First-principles data

A Mo substitutional on Ge in rutile GeO2 (charge +2, atom: Ge with 6 O at 1.82 to 1.94 Å, 3.0 Å from the defect) was studied in HSE06 ΔSCF on r²SCAN geometries (remark: such values missed their lab check), where its core-level Ge 2p binding-energy shift (relative to the perfect crystal) equals 0.82 eV.